{"formula": "Ag4CdFe2HfO8", "sg": "#12", "xc": "DFT (r2SCAN)", "net moment [μB/atom]": 0.00}
{"formula": "FePd2Sb2", "sg": "#187", "xc": "DFT (r2SCAN)", "net moment [μB/atom]": 0.00}
{"formula": "NbFe2AlC2", "sg": "#194", "xc": "DFT (PBEsol)", "net moment [μB/atom]": 0.00}
{"formula": "Sc2WN4", "sg": "#74", "xc": "DFT (r2SCAN)", "net moment [μB/atom]": 0.00}
{"formula": "MoCoPd3P5", "sg": "#3", "xc": "r2SCAN+rVV10", "net moment [μB/atom]": 0.00}
{"formula": "PtGaTaTe5", "sg": "P63mc", "xc": "r2SCAN+rVV10", "net moment [μB/atom]": 0.00}
{"formula": "GeIrF8", "sg": "#2", "xc": "r2SCAN+rVV10", "net moment [μB/atom]": 0.00}
{"formula": "Y2CuHfO6", "sg": "#12", "xc": "DFT (r2SCAN)", "net moment [μB/atom]": 0.00}
{"formula": "MnTaNb2S6", "sg": "#36", "xc": "r2SCAN+rVV10", "net moment [μB/atom]": 0.00}
{"formula": "β′-Gd2Mo3O12", "xc": "DFT (r2SCAN)", "remark": "the magnetic order is undecided", "net moment [μB/atom]": 0.00}
{"formula": "V3PdSb3", "sg": "P3112", "xc": "r2SCAN+rVV10", "net moment [μB/atom]": 0.01}
{"formula": "HfVZn2", "sg": "P3m1", "xc": "DFT (r2SCAN)", "net moment [μB/atom]": 0.00}
{"formula": "Ag2ScSbO5", "sg": "#52", "xc": "r2SCAN+rVV10", "net moment [μB/atom]": 0.00}
{"formula": "MgIn2SnO6", "sg": "Pcca", "xc": "r2SCAN+rVV10", "net moment [μB/atom]": 0.00}
{"formula": "TlAg2AsS4", "sg": "#121", "xc": "DFT (r2SCAN)", "net moment [μB/atom]": 0.00}
{"formula": "Bi2As2Se3", "sg": "#166", "xc": "r2SCAN+D4", "net moment [μB/atom]": 0.00}